Q: What does r2SCAN+rVV10 give for Be₂Ti₂ON₂ (R3̄m)?
A: The formation energy is -1.64 eV atom⁻¹.

Task: estimate the DFT (r2SCAN) result for LuAlSi (Cmcm).
Answer: shear modulus μ 72.8 GPa and elastic modulus (E) 175 GPa

When MnPO4 (purpurite, Pnma) is measured, the density is 3.4 g/cm³.
Task: estimate the DFT (r2SCAN) result for MnPO4 (Cmcm).
Answer: crystallographic density D_x 3.85 g/cm3, cohesive energy (E_coh) 5.27 eV atom⁻¹ and electronic DOS g(E_F) 0.02 per eV per atom

Q: What does r2SCAN+rVV10 give for HfZrO₂S₂ (R3m)?
A: The net magnetic moment μ is 0.00 μ_B/atom.

Q: What does DFT (r2SCAN) give for RbAgF₄ (C2/m)?
A: The crystallographic density D_x is 3.92 g/cm3, the decomposition energy (negative if stable) is 29 meV atom⁻¹ and the cohesive energy (E_coh) is 3.08 eV atom⁻¹.

Q: What does r2SCAN+rVV10 give for Na₆SbSI (F4̄3m)?
A: The bulk elastic modulus is 16 GPa.

Task: estimate the r2SCAN+rVV10 result for PrPd₇B (P4/nmm).
Answer: crystallographic density D_x 10.67 g/cm3, decomposition energy (negative if stable) 14 meV atom⁻¹ and electronic DOS g(E_F) 0.44 per eV per atom

Task: estimate the DFT-PBE result for BaTi6S8 (R-3).
Answer: net magnetic moment μ 0.20 μ_B/atom